compound, symmetry, system, method, result
PdPt2Se6, "P-31m, no. 162", +0.75% shear strain between [11-20] and [1-100], r2SCAN+D3(BJ)-ATM, density of states within about 0.2 eV of the Fermi energy 0.237 states/eV per atom; strain energy 0.203 meV/atom; τ 0.421 GPa
CeInRh, "P-62m, no. 189", "+1.5% biaxial strain in the (0001) plane, other dimensions held", PBEsol, density of states within about 0.2 eV of the Fermi energy 1.675 states/eV per atom; strain energy 6.130 meV/atom; direction-averaged in-plane stress σip (positive for tension) 3.319 GPa
In2LuNi, "Cmcm, no. 63", -, SCAN+rVV10, density of states within about 0.2 eV of the Fermi energy 0.390 states/eV per atom
IrNi2Si4V2, "P3m1, no. 156", -, LDA, density of states within about 0.2 eV of the Fermi energy 0.694 states/eV per atom; spin polarization around the Fermi energy 18.35 %; largest on-site spin moment 0.414 μ_B
NbSiC2, P63mc, -, LDA, density of states within about 0.2 eV of the Fermi energy 0.424 states/eV per atom
VMo3, Fm-3m, -, TPSS, density of states within about 0.2 eV of the Fermi energy 0.539 states/eV per atom; average Fermi velocity 6.424 10⁵ m/s
MgNi4Zn3, "P4/mmm, no. 123", -, optB86b-vdW, density of states within about 0.2 eV of the Fermi energy 0.282 states/eV per atom
Mo3Ni2W3, "P4mm, no. 99", +4.5% shear strain between [001] and [110], MS-PBEl, density of states within about 0.2 eV of the Fermi energy 0.802 states/eV per atom
InSbTe2, "R3m, no. 160", -, LDA, density of states within about 0.2 eV of the Fermi energy 0.133 states/eV per atom
HfS3SeW, "R3m, no. 160", on the lattice of TiWS3Se, r2SCAN, density of states within about 0.2 eV of the Fermi energy 0.211 states/eV per atom
As2CrMo, "Pmc2_1, no. 26", -, PBEsol, density of states within about 0.2 eV of the Fermi energy 0.837 states/eV per atom
C5Si4W, "R3m, no. 160", -, EV93, density of states within about 0.2 eV of the Fermi energy 0.204 states/eV per atom